DFT results

crystal; space group; functional; energy of mixing from Al4N3P and Ga4N3P in the Pm structure [meV/atom]
monoclinic Ga₃AlN₃P; #6; PBEsol; 30.55